First-principles data

crystal, space group, system, method, electron affinity (EA) [eV]
tetragonal LaZnSbO(1 0 2) surface, P4/nmm, "outermost layer ZnO, subsurface Sb, from the bulk band edges", r2SCAN, 3.47